La3Sc2AlO9 (lanthanum scandium aluminum oxide) [P2_1/c]
functional: r2SCAN
density ρ: 6.00 g/cc
E_hull (compound itself excluded from the hull): 22 meV per atom
cohesive energy: 7.00 eV/atom

La2AlCr2N5 (lanthanum aluminum chromium nitride) [Cmmm]
functional: r2SCAN
density ρ: 5.69 g/cc
E_hull (compound itself excluded from the hull): 339 meV per atom
cohesive energy: 5.19 eV/atom
total DOS at the Fermi energy: 0.12 per eV per atom

Ta3Fe2Si (tantalum iron silicide) [C2/m]
functional: r2SCAN
density ρ: 13.03 g/cc
E_hull (compound itself excluded from the hull): 50 meV per atom
cohesive energy: 6.62 eV/atom
total DOS at the Fermi energy: 0.72 per eV per atom

ZnRuF7 (zinc ruthenium fluoride) [C222_1]
functional: r²SCAN+rVV10
density ρ: 4.52 g/cc
E_hull (compound itself excluded from the hull): -13 meV per atom
cohesive energy: 3.80 eV/atom

VOSe [Pnma]
functional: r²SCAN+rVV10
density ρ: 5.55 g/cc
E_hull (compound itself excluded from the hull): 165 meV per atom
cohesive energy: 5.12 eV/atom
total DOS at the Fermi energy: 0.50 per eV per atom

CeMnCl6 (cerium manganese chloride) [P2/c]
functional: r²SCAN+U
density ρ: 3.14 g/cc
E_hull (compound itself excluded from the hull): 66 meV per atom

Cu2ThO4 (copper thorium oxide) [P4_2/nnm]
functional: r²SCAN+U
density ρ: 8.06 g/cc
E_hull (compound itself excluded from the hull): 182 meV per atom

Ca4Mg3CdAs4I4 [P-3m1]
functional: HSE06
density ρ: 3.81 g/cc
E_hull (compound itself excluded from the hull): 4 meV per atom